DFT results

PBEsol run on Si4TiV (C2/m) finished: formation energy = -0.53 eV/atom
r²SCAN run on B19 MoPt finished: formation energy = -0.35 eV/atom
HSE06 run on ordered Hf0.5Ti0.5Si2 (Pmma) (remark: doubtful: it includes the strain energy of another functional's geometry) finished: formation energy = -0.58 eV/atom
PET-OMAD-S (machine-learned potential) run on CN4Ti5 (I4/mmm) finished: formation energy = -1.78 eV/atom
MACE-MPA-0 (machine-learned potential) run on Ca3MgS4 (Cmmm) finished: formation energy = -1.95 eV/atom
r²SCAN+SOC run on La3Pt3Ge (P-1) (remark: doubtful: it includes the strain energy of another functional's geometry) finished: formation energy = -1.13 eV/atom
HSE06 run on lanthanum yttrium oxide (LaYO3) (R-3) finished: formation energy = -3.64 eV/atom
r²SCAN run on As3Ru4S4Sb (P1) finished: formation energy = -0.55 eV/atom
PET-OMat-S (machine-learned potential) run on AgIn4 (I4/m) finished: formation energy = 0.02 eV/atom
HSE06 run on C6NbTi5 (C2/m) (remark: doubtful: it includes the strain energy of another functional's geometry) finished: formation energy = -1.00 eV/atom
HSE06 run on MoPd2 (Cmcm) (remark: doubtful: it includes the strain energy of another functional's geometry) finished: formation energy = -0.11 eV/atom
PBEsol run on Co4Fe4Ge3Si (Pm) finished: formation energy = -0.24 eV/atom
r²SCAN+SOC run on Ag6AlAu2 (Immm) finished: formation energy = -0.08 eV/atom
PBEsol run on Li4O6TiZr (C2) finished: formation energy = -2.78 eV/atom
PBEsol run on Zn3CdSe4 (Amm2) finished: formation energy = -0.58 eV/atom
LDA run on Al3Ni2Ru4SiTi2 (I4mm) (remark: doubtful: it includes the strain energy of another functional's geometry) finished: formation energy = -0.69 eV/atom